| Crystal | Case | Method | Remark | Ti(film)–C(electrode) contacts per unit interface area [per nm²] | min. contact length (film Ti to electrode C) [Å] | Mean contact distance between the film's titanium and the electrode's carbon atoms [Å] | O(film)–Ti(electrode) contacts per unit interface area [per nm²] | min. contact length (film O to electrode Ti) [Å] | Mean contact distance between the film's oxygen and the electrode's titanium atoms [Å] |
|---|---|---|---|---|---|---|---|---|---|
| BaTiO3(001) thin-film capacitor (polar tetragonal P4mm phase) with TiC(001) electrodes at zero bias (short circuit) | 17 cation planes thick, ending in TiO2, rock-salt TiC strained to fit the film, abrupt single-domain model, at the interface that the polarization points toward | r²SCAN+rVV10 | not checked against measurements; the electrode is strained by up to 8.2% | 6.4 | 2.05 | 2.05 | 12.7 | 2.14 | 2.14 |